DFT results

At the HSE06 hybrid DFT level, a complex of Al at the La position and an O vacancy in hexagonal La2O3 (#164) (charge state +1, total spin 1/2, O site with CN = 6 (avg. O–La 2.73 Å), point group ≈ Cs) shows a total spin population on the Al atoms of 0.01 electrons, a total spin population on the La atoms of 0.70 electrons and a total spin population on the O atoms of 0.29 electrons. At the r2SCAN+rVV10 level, Ba-doped polar orthorhombic HfO2 (Pca2₁) with Ba on 6.25% of cation sites and charge-compensating vacancies on 3.12% of O sites (-2% biaxial strain relative to the polar phase's (001) plane, lowest-energy orientation for this phase, one Hf30Ba2O62 SQS cell) shows a unit-cell volume per cation site of 33.65 Å^3 and a (σxx + σyy)/2 with z along the plane normal, tensile positive of -0.9 GPa.